First-principles data

[EAM (force field)] CuAl3 (C2/m), +2.4% uniaxial strain along [100]: lowest zone-center optical phonon frequency (negative if imaginary) = 143.0 cm-1
[LDA] boron monophosphide (P-6m2): lowest zone-center optical phonon frequency (negative if imaginary) = 54.16 cm-1
[PBEsol] ThNi2Si2 (I4/mmm): lowest zone-center optical phonon frequency (negative if imaginary) = 103.5 cm-1
[PBE] disodium carbonate (C2/m), +2.4% biaxial strain in the (001) plane (remark: doubtful): lowest zone-center optical phonon frequency (negative if imaginary) = -78.12 cm-1
[PBE] ordered InAs0.5Sb0.5 (P3m1), +1% biaxial strain in the (0001) plane: lowest zone-center optical phonon frequency (negative if imaginary) = 33.85 cm-1
[Stillinger-Weber (force field)] ordered Cd0.25Hg0.75Se (P-43m), -1% biaxial strain in the (001) plane: lowest zone-center optical phonon frequency (negative if imaginary) = 66.02 cm-1
[PET-MAD-S 1.6 (machine-learned potential)] YPd2Si2 (I4/mmm): lowest zone-center optical phonon frequency (negative if imaginary) = 106.1 cm-1
[PBEsol] copper(I) gallium oxide (Pna21), -1.5% biaxial strain in the (100) plane: lowest zone-center optical phonon frequency (negative if imaginary) = 53.01 cm-1